With r²SCAN+rVV10, we obtain for AlGeBi (space group Cc) a net spin moment of 0.00 Bohr magnetons per atom.
With DFT (r2SCAN), we obtain for a (10-14) slab of beryllium silicon nitride (space group R32) a surface formation energy of 1.79 J/m^2.
With DFT (r2SCAN), we obtain for CaMg5Bi3 (space group Amm2) a formation energy of -0.30 eV/atom.
With DFT (r2SCAN), we obtain for TlCuFe2Se2S2 (space group I-4m2) a volume per atom of 22.0 Å³/atom.
Calculations on LiMgAl7P8 (space group F-43m) with r²SCANh yield a formation energy of -0.76 eV/atom.
With r²SCAN+rVV10, we obtain for MoPNSe3 (space group C2/m) a net spin moment of 0.00 Bohr magnetons per atom.
With DFT (r2SCAN), we obtain for Mo3GaC2 (space group P63/mmc) a crystallographic density Dx of 8.72 g/cc and a DOS at EF of 0.52 per eV per atom.
Calculations on Ni2O(AsO4) (space group C2/c) with r²SCAN+U yield a crystallographic density Dx of 5.10 g/cc, an E_hull (compound itself excluded from the hull) of 74 meV atom⁻¹ and a DOS at EF of 0.07 per eV per atom.
Calculations on AlMo(BO3)2 (space group Pnn2) with r²SCAN+U yield a volume per atom of 9.6 Å³/atom.
Calculations on Mg2Ga2O5 (space group C2/m) (no spin) with DFT (r2SCAN) yield a volume per atom of 10.1 Å³/atom.
With DFT (r2SCAN), we obtain for RhHfO2(BO3) (space group Pna21) a formation energy of -2.49 eV/atom.
Calculations on Cs2KAs (space group F-43m) with DFT (r2SCAN) yield a calculated band gap of 1.28 eV.
Calculations on Cu9Sn14 (space group P-3) with the learned potential PET-MAD, at its own relaxed structure and not DFT's yield an equilibrium volume predicted by a machine-learned interatomic potential of 26.29 Å³/atom, a formation energy from a machine learning potential at its own optimized geometries of 0.127 eV/atom and a machine-learned force field energy above the hull of competing phases at MLFF-optimised geometries of 127 meV atom⁻¹.
With hybrid DFT (HSE06), we obtain for ordered Hg0.5Zn0.5As2 (space group F222) a calculated lowest direct bandgap of 0.89 eV.
With r²SCAN+U, we obtain for Magnéli phase V6O11 a site magnetic moment (max.) of 1.40 μ_B, a magnetization of 0.54 T and a ferromagnetic stabilization energy relative to the lowest competing magnetic order of 5 meV per magnetic atom.
With r²SCAN+rVV10, we obtain for Cu3PdSbSe5 (space group P1) a calculated band gap of 0.00 eV.
Calculations on Ag5S3 (space group Cmcm) with r²SCAN+rVV10 yield a crystallographic density Dx of 6.68 g/cc, an E_hull (compound itself excluded from the hull) of 22 meV atom⁻¹, a cohesive energy Ec of 3.22 eV/atom and a DOS at EF of 0.12 per eV per atom.
Calculations on Nb2FeC (space group R-3m) with DFT (r2SCAN) yield a B0 of 174 GPa.
With r²SCAN+rVV10, we obtain for a (001) slab of SrSnSe2 (space group P4/mmm) a surface formation energy of 0.52 J/m^2.
Calculations on Be2AlGe2N5 (space group P-3m1) with DFT (r2SCAN) yield a net spin moment of 0.00 Bohr magnetons per atom.
With DFT (r2SCAN), we obtain for BaIr2Si2 (space group I4/mmm) a calculated band gap of 0.00 eV.
With DFT (r2SCAN), we obtain for a (2-1-12) slab of Re2TcO6 (space group P-31m) a surface formation energy of 1.91 J/m^2.
With r²SCAN+rVV10, we obtain for LaAg3SnO5 (space group P1) a volume per atom of 15.0 Å³/atom.
With r²SCAN+U, we obtain for ErNi2ScO5 (space group Cmc21) (remark: 4f moments left out) a net spin moment of 0.00 Bohr magnetons per atom.
With r²SCAN+rVV10, we obtain for Sc3InSe4 (space group R-3m) a crystallographic density Dx of 5.21 g/cc, an E_hull (compound itself excluded from the hull) of 131 meV atom⁻¹, a cohesive energy Ec of 4.86 eV/atom and a DOS at EF of 0.44 per eV per atom.
With DFT (r2SCAN), we obtain for LiMgH3 (space group R-3) a B0 of 38 GPa.
Calculations on Ca2YP (space group Pmmn) with DFT (r2SCAN) (remark: the magnetic order is undecided) yield a site magnetic moment (max.) of 0.05 μ_B, a magnetization of 0.03 T and an absolute value of the spin polarization at EF of 19 %.
Calculations on the (210) surface of ZrTi3Mn4Fe4 (space group P-4m2) with DFT (r2SCAN) yield a surface formation energy of 2.32 J/m^2.
Calculations on HfZr2N4 (space group Pnma) with DFT (r2SCAN) yield a formation energy of -1.75 eV/atom.
Calculations on the (111) surface of Ni5SiB2 (space group I4/mcm) (no spin) with DFT (r2SCAN) yield a surface formation energy of 2.22 J/m^2.
With DFT (r2SCAN), we obtain for ScMn3Si (space group Pm) a volume per atom of 15.8 Å³/atom.
Calculations on lithium chloride (space group P63/mmc) with derived from diffusion Monte Carlo on cohesion (with LDA's fixed nodes) and from the RPA on formation and cohesion (on r²SCAN's orbitals) yield a RPA underestimation of the cohesive energy of 0.22 eV/atom.